Simulation summary

According to r²SCAN+rVV10, a supported Mg6 cluster on low-cristobalite SiO2(101) covered with OSiMe3 at 2.4 groups/nm² and OH at 2.4 groups/nm² (lowest form found, unreacted with the surface) (remark: this method missed its lab check; may include a change of the surface itself; an atom lies within the surface; rests on an intact structure that is metastable against reacting with the surface) has a formation energy per metal atom (reference: bulk metal) of 1.20 eV, an E_b/n relative to isolated gas-phase atoms (positive = bound) of 0.61 eV and a fragmentation energy, N → 3 + 3 atoms, both fragments adsorbed of 1.17 eV.

According to HSE06 on r²SCAN geometries, an O atom (bonded to 3 In and 1 Zn; 3.94 Å from the defect) at an O vacancy with one H 2.4 Å away (charge -1; as H on metal; the missing O was bonded to 1 In and 2 Zn; the metals nearest to the vacant site are Zn at 1.5 Å, Zn at 1.6 Å, In at 2.4 Å, Zn at 2.8 Å and Zn at 2.9 Å) in amorphous indium gallium zinc oxide with an atomic ratio of In:Ga:Zn = 5:1:6 (remark: such values missed their lab check; a learned potential made the glass; it may ionize in a larger cell; metals trap two of the electrons, and in HSE06 such forms are almost never as stable as charge +1) has a ¹⁷O quadrupolar coupling constant C_Q of 2.70 MHz.

According to DD-PBE0 on HSE06 geometries, Ti on Hf's site next to Zr on Hf's site in HfO2 [Pca21] (charge -2, spin 1, about C1 symmetry, nucleus: Zr with 7 O at 2.03 to 2.35 Å, part of the defect, 3.67 Å from the atom with the most spin) (remark: the electron may be partly the host's own) has an atomic spin population (Voronoi partitioning) of 0.013 electrons.

According to DFT (r2SCAN), V at the Cu/TaN coincidence phase boundary, (111) plane of Cu against the N-terminated (0001) plane of WC-type TaN (substituting on the most open Cu site, one solute atom per 0.66 nm², matched at 4:3 surface cells, rotated by 30°, TaN strained by -0.6% and -0.6%) (remark: not checked against measurements; an idealized interface, with no sites tried inside the TaN; the two sides sheared, so it depends on the coverage) has an energy of the segregated solute minus that of the solute on a substitutional site in bulk Cu of 0.01 eV.

At the DFT (PBEsol) level, a single Mo adatom on Si(100)-(2×1), with one OH and one H on each dimer, and every OH on the same side of the row (including any reaction with the surface) (remark: the same calculation in r2SCAN+rVV10 missed its lab check; may include a change of the surface itself; an atom lies within the surface; it reacts with the surface, and a lower structure may well be missing) shows an atomic binding energy to the surface, referenced to the atom in vacuum (positive if bound) of 5.08 eV.

At the DFT (PBEsol) level, the band of the skeletal bend at N bonded to two C and two Ru (mixed with the rock of CH3 bonded to N; skeletal bend at N bonded to two C, Ru and Ti; the higher in wavenumber of 2 such; 2 modes per cell) at the reacting site after the step Ti(NMe2)4 → Ti(NMe2)3* + NMe2* on bare Ru(0001) (1.0 nm² cell) (remark: such values missed their lab check in r2SCAN+rVV10; the product may have lower forms) shows an ω_harm (intensity-weighted mean) of 505 cm^-1.

At the r²SCAN+rVV10 level, the band of the bend of CH bonded to two C and Ru (the 5th highest in wavenumber of 7 such; one mode per cell) at the reacting site after the step Ru(chd)(CO)3 → Ru(chd)(CO)2* + CO (chd = 1,3-cyclohexadiene) on (0001) surface of β-Si3N4 bearing 6.0 NH2 and 6.0 NH per square nanometer (1.5 nm² cell) (remark: such values missed their lab check in r2SCAN+rVV10; the product may have lower forms) shows a wave number (harmonic) of 1006 cm^-1.

At the r²SCAN+rVV10//rev-vdW-DF2 level, the reaction Ir(hfac)(CO)2* → Ir(CF3C(O)CC(CF3)O)(CO)2* + H* on Ir(211) precovered with 2.2 B per nm² (1.82 nm² cell, hfac: hexafluoroacetylacetonate) (remark: the same calculation in rev-vdW-DF2 missed its lab check on clean surfaces' barriers) shows an activation energy (E_a) relative to the adsorbed reactant state of 0.98 eV and a saddle-point energy with respect to the gaseous reactant of -2.92 eV.

According to hybrid DFT (HSE06), a vanadium-on-Ge substitution in rutile GeO2 [P42/mnm] (charge 0, spin 1/2, about D2h symmetry, nucleus: O with 3 Ge at 1.87 to 1.92 Å, 3.45 Å from the atom with the most spin, mean of 4 alike) has a ¹⁷O Fermi contact term of -2.25 MHz, a uniaxial hyperfine constant b of the oxygen-17 nucleus (A∥ = a + 2b) of -0.50 MHz, a C_Q(¹⁷O) of 8.01 MHz, a quadrupole asymmetry parameter of 0.06, an atomic spin population (Voronoi partitioning) of 0.002 electrons and a local p-channel spin population (PAW-sphere projection) of 0.002 electrons.

According to DFT (r2SCAN), Ge on Al's site next to Y on Al's site in α-Al2O3 [R-3c] (in its lowest form at each charge) (remark: its two charges lie on unlike sites or axes; not checked against measurements) has a (1+/1-) charge transition level above the VBM of 4.85 eV, a pressure coefficient of the energy separation from the VBM up to the (+1/-1) level of 32 meV/GPa and a d[E_C − ε(+1/-1)]/dP of 18 meV/GPa.

At the rev-vdW-DF2//r²SCAN+rVV10 level, the etch step (*Ge)SiHCl2 + HF(g) → *GeH + SiHCl2F(g) (HF breaking the last Si-Ge back bond) on Ge(111) surface with each topmost Ge atom bonded to one H atom (1.25 nm² cell) (remark: r2SCAN+rVV10 missed its lab check on barriers) shows an activation energy E_a with respect to the adsorbed reactant state of 1.44 eV, a saddle-point energy relative to the separated-reactant asymptote of 1.23 eV and a ΔE‡_rev (adsorbed products → TS) of 2.25 eV.

At the ωB97X-D3(BJ) level, the protonolysis reaction Ir(OH)2F4(g) + H2O(g) → Ir(OH)3F3(g) + HF(g) shows a length of the reacting Ir–F bond in the first reactant of 1.87 Å, a Mayer bond index for the Ir-F bond that reacts in the first reactant of 0.84, a Hirshfeld partial charge on the Ir atom of the first reactant of 0.80 e, a length of the reacting H–O bond in the second reactant of 0.96 Å and a Mayer bond order of the reacting H-O bond in the second reactant of 1.00.

At the LAK on r²SCAN geometries level, an In atom (bonded to 6 O; 3.85 Å from the defect) (the lower in coupling of 2 such) at an O vacancy holding two H (charge 0; as two H on metals; the missing O was bonded to 3 In; nearest metals In at 1.9 Å, In at 2.1 Å, In at 2.3 Å, In at 3.1 Å and Ga at 3.4 Å) in amorphous indium gallium zinc oxide with an atomic ratio of In:Ga:Zn = 2:1:1 (remark: such values missed their lab check, which had only other elements; a learned potential made the glass) shows a C_Q(¹¹⁵In) of 122 MHz.

According to DFT (r2SCAN), an O atom (bonded to 3 In and 1 Ga; 2.88 Å from the defect) at interstitial H (charge +1; as a hydroxyl; nearest metals Ga at 2.4 Å, Zn at 2.5 Å, In at 2.6 Å, In at 3.1 Å and Zn at 3.1 Å) in a-InGaZnO4 obtained at a quenching rate of 3 K ps⁻¹ (remark: such values missed their lab check; a learned potential made the glass) has a ¹⁷O quadrupolar coupling constant C_Q of 2.39 MHz and a η (EFG) of 0.46.

At the DD-r²SCAN level, a complex of a Ga-site vacancy and a Hf-on-Ga substitution in monoclinic Ga2O3 (on the Ga site with 4 O neighbours at a mean 1.84 Å and the Ga site with 4 O neighbours at a mean 1.84 Å, net spin 1 μB at charge -1 and 0 μB at charge -2, in a metastable form at charge -2) (remark: it has rearranged away from the named sites; one charge is never the lowest (negative U)) shows a mass-weighted atomic displacement between the relaxed -1 and -2 charge states of 2.67 amu^½ Å and a max. atomic displacement, -1/-2 of 0.18 Å.

According to ωB97X-D3(BJ), the gas-phase abstraction Ru(C2H5)Cp(CO)2 + Br → Ru(CH3CH)Cp(CO)2 + HBr has a length of the reacting C–H bond in the first reactant of 1.10 Å, a Mayer bond index for the C-H bond that reacts in the first reactant of 0.95, a Hirshfeld partial charge on the Ru atom of the first reactant of 0.33 e and a Hirshfeld charge of the reaction-site C atom in the first reactant of -0.20 e.